formula, space group, functional, remark, alloy formation enthalpy from the I-4 parent compounds CdBiGaS4 and CdSbGaS4 [meV atom⁻¹]
Cd2BiSbGa2S8, C2, r2SCANh, doubtful: it includes the strain energy of another functional's geometry, 0.390